At the HSE06 level, Pt on Al's site in wurtzite AlN (space group P63mc) (charge +2, spin 1/2, about Cs symmetry, nucleus: Al with 4 N at 1.85 to 1.94 Å, 2.97 Å from the atom with the most spin, mean of 2 alike) (remark: the isotropic part lacks core polarization) shows a smallest-magnitude principal value of the ²⁷Al hyperfine tensor of -4.25 MHz, an intermediate-magnitude principal component of A(²⁷Al) of -5.40 MHz and a ²⁷Al principal hyperfine constant Aii (largest in magnitude) of -5.55 MHz.